Computed values

Calculations on CaLa₂Pd (Pnma, #62) with r2SCAN+rVV10+SOC (remark: doubtful: it includes the strain energy of another functional's geometry) yield a ΔHf of -0.39 eV per atom.
With SevenNet-l3i5 (machine-learned potential), we obtain for HgZn₂SSe₂ (I4̄m2, #119) a ΔHf of -0.54 eV per atom.
With DFT-PBEsol, we obtain for Ba₄ZnAg₃Pb₄ (Imm2, #44) a ΔHf of -0.38 eV per atom.
Calculations on LaY₃Hf₃ZrO₁₄ (R3̄m, #166) with SevenNet-0 (machine-learned potential) yield a ΔHf of -3.56 eV per atom.
Calculations on SrCa₃Pd₄P₄ (Pmm2, #25) with WC (remark: doubtful: it includes the strain energy of another functional's geometry) yield a ΔHf of -1.07 eV per atom.
Calculations on BiNbO₄ (I4₁/a, #88) with DFT-PBEsol yield a ΔHf of -2.21 eV per atom.
With r2SCAN+rVV10+SOC, we obtain for Mo₂SeTe₃ (Pm, #6) (remark: doubtful: it includes the strain energy of another functional's geometry) a ΔHf of -0.39 eV per atom.
Calculations on Pd₆NiIn₅ (Immm, #71) with DFT-HSE06 (remark: doubtful: it includes the strain energy of another functional's geometry) yield a ΔHf of -0.60 eV per atom.
With PBEsol+D3, we obtain for In₄S₃Se₃ (Pm, #6) (remark: doubtful: it includes the strain energy of another functional's geometry) a ΔHf of -0.58 eV per atom.
Calculations on W₂MoCrN₄ (P6̄m2, #187) with r2SCAN+rVV10 yield a ΔHf of -0.41 eV per atom.
With vdW-DF3-opt2, we obtain for La₂PtPd₂ (Immm, #71) (remark: doubtful: it includes the strain energy of another functional's geometry) a ΔHf of -0.90 eV per atom.
Calculations on KCaBrI₂ (P2₁/m, #11) with r2SCAN+SOC (remark: doubtful: it includes the strain energy of another functional's geometry) yield a ΔHf of -2.03 eV per atom.
Calculations on an isolated sheet of MgGe₂I₆ (C2/m, #12) (number of layers: 1) with MS0 (remark: doubtful: it includes the strain energy of another functional's geometry) yield a ΔHf of -0.67 eV per atom.
Calculations on Ga₄AlP₄As (I4̄m2, #119) with r2SCAN+D3(BJ) (remark: doubtful: it includes the strain energy of another functional's geometry) yield a ΔHf of -0.54 eV per atom.
With DFT-r2SCAN, we obtain for Ag₂Al₂SeS₃ (C2, #5) a ΔHf of -0.87 eV per atom.
With PBEsol+D3(BJ), we obtain for MgBe₂S₃ (Cc, #9) (remark: doubtful: it includes the strain energy of another functional's geometry) a ΔHf of -1.24 eV per atom.
With PET-MAD-S 1.6 (machine-learned potential), we obtain for Y4Au5In (P4/mmm) a ΔHf of -0.82 eV per atom.
Calculations on Ca₄Cu₆AlInSn₈ (I4̄2m, #121) with SG4 yield a ΔHf of -0.35 eV per atom.
With DFT-r2SCAN, we obtain for TaTe₄ (P4/mcc, #124) a ΔHf of -0.28 eV per atom.
Calculations on Cd₂Hg₂ZnSe₃S₂ (Cm, #8) with DFT-r2SCAN yield a ΔHf of -0.56 eV per atom.
With r2SCAN-L, we obtain for NbGeTe₄ (Cmc2₁, #36) (remark: doubtful: it includes the strain energy of another functional's geometry) a ΔHf of -0.26 eV per atom.
Calculations on MoNi₅ (Cmmm, #65) with PET-OMat-S (machine-learned potential) yield a ΔHf of -0.05 eV per atom.
With DFT-PBEsol, we obtain for Ti₃MoGa₂ (Cmmm, #65) a ΔHf of -0.48 eV per atom.
With DFT-HSE06, we obtain for Pt3NiO8 (R-3m) (remark: doubtful: it includes the strain energy of another functional's geometry) a ΔHf of -0.47 eV per atom.